Calculations on neutral interstitial hydrogen in Zn$_4$Ni$_3$Pt (Pmmm, #47) (32-atom supercell, referenced to the pure elements) with HSE06 hybrid DFT (remark: doubtful: it includes the strain energy of another functional's geometry) yield a defect formation energy of 0.4 eV.